Comparing methods with experiment: density

ilmenite-type MgGeO3 (R-3). Calculations give 4.977 g/cm³ with HSE06 hybrid DFT, 5.065 g/cm³ with DFT-LDA, 4.923 g/cm³ with GGA-PBEsol, 5.01 g/cm³ with r2SCANh, 4.98 g/cm³ with PBE0, 4.769 g/cm³ with GGA-PBE, 4.866 g/cm³ with rev-vdW-DF2 and 4.96 g/cm³ with r2SCAN meta-GGA. Measurements give 4.97 g/cm³ (ilmenite).

Na3Mn4Te6 (C2/m). Calculations give 4.44 g/cm³ with r2SCAN meta-GGA and 4.59 g/cm³ with r2SCAN+rVV10. Experiment gives 3.952 g/cm³ (single crystal, X-ray density, single-crystal X-ray diffraction).

GdB2 (P6/mmm). Calculations give 8.236 g/cm³ with GGA-PBEsol, 7.96 g/cm³ with r2SCAN meta-GGA and 7.99 g/cm³ with GGA-PBE. Experiment gives 7.96 g/cm³ (AlB2 type, calculated from lattice constants) and 7.92 g/cm³ (hexagonal).

BaSm2S4 (Pnma). Calculations give 5.07 g/cm³ with r2SCAN+rVV10. In the lab it is 4.98 g/cm³ (CaFe2O4 type, low-temperature modification, X-ray density) and 4.92 g/cm³ (CaFe2O4 type, pycnometry).